Compound & Functional & Remark & Static dielectric constant \\
\hline
glassy Se₈₄Sb₉As₇ & r2SCAN meta-GGA & a learned potential made the glass & 11.0 \\
glassy Zn₀.₆₁In₀.₃₉O₁.₁₉₅ & r2SCAN meta-GGA & a learned potential made the glass & 14.5 \\
glassy Te₅₈As₂₂Ge₁₀Sb₁₀ & r2SCAN meta-GGA & a learned potential made the glass & 27.5 \\
amorphous Zn36Sn31In20W13 oxide & r2SCAN meta-GGA & a learned potential made the glass & 15.4 \\